DFT results

Within B3LYP-D4/C-PCM with 12 explicit outer waters, [TiF(H₂O)₅]2+ in water (octahedral, one unpaired electron) is found to have a mean bond length from Ti to F of 1.840 Å, a mean bond length from Ti to water of 2.108 Å, a number of hydrogen bonds donated to the outer waters of 10 and a number of hydrogen bonds accepted from the outer waters of 0.00.
ClF₃ precursor or reactant on an unpassivated α-Al₂O₃(0001) surface (molecularly adsorbed at 0.73 per nm²) was studied in ωB97M-V//r2SCAN+rVV10 (remark: not checked against measurements; at best metastable, as a reacted form is lower in r2SCAN+rVV10), where its adsorption energy (negative if bound) equals -1.21 eV.